Simulation summary

With HSE06 ΔSCF on r2SCAN+rVV10 geometries, we obtain for a surface In atom (bonded to 5 O, and to O of the adsorbate; 0.9 Å below the adsorbate-free surface's top heavy atom) beside intact adsorbed MeOH on bare bixbyite In2O3(111) (coverage 0.56 per nm²) (remark: its calibration, in a metal, may not carry over) an In 3d5/2 core-level binding energy (CLBE, from the surface's pre-adsorption vacuum level, aligned to one measured peak) of 449.28 eV.
With PBEsol ΔSCF on r2SCAN+rVV10 geometries, we obtain for an In atom (in C4H12InN2; bonded to 2 N, and to 2 O of the surface) of the adsorbed product of the step O-H* + In(NMe2)3 → O-In(NMe2)2* + HNMe2 on hydroxylated wurtzite ZnO(0001), with 5.6 bridging OH per nm² (coverage 0.92 per nm²) (remark: its lab check passed, but had no case like this; the slab has an unscreened polarization field; the slab's own field lowers the top's lines by roughly 0.2 eV against the substrate's; its calibration, in a metal, may not carry over; the product may have lower forms) an In 3d5/2 core-level binding energy (CLBE, from the surface's pre-adsorption vacuum level, aligned to one measured peak) of 447.07 eV.
With r2SCAN ΔSCF on r2SCAN+rVV10 geometries, we obtain for an In atom (in C2H6In; bonded to 2 C, and to 3 W of the surface) of the adsorbed product of the step InMe3 → InMe2* + Me* on 0.5 ML O(3-fold hollow)/W(110)-(2×1) (coverage 0.88 per nm²) (remark: its lab check passed, but had no case like this; its calibration, in a metal, may not carry over; the product may have lower forms) an In 3d5/2 core-level binding energy relative to EF (calibrated against one experimental peak) of 444.04 eV.
With r2SCAN ΔSCF on r2SCAN+rVV10 geometries, we obtain for a surface In atom (bonded to 3 P, and to Cl of the adsorbate; 0.3 Å below the adsorbate-free surface's top heavy atom) beside reacted SiHCl3 (split into Cl2HSi (on P) and Cl (on In)) on bare InP(110) (coverage 0.68 per nm²) (remark: its lab check passed, but had no case like this; its calibration, in a metal, may not carry over; other products may be lower) an In 3d5/2 core-level binding energy (CLBE, from the surface's pre-adsorption vacuum level, aligned to one measured peak) of 449.31 eV.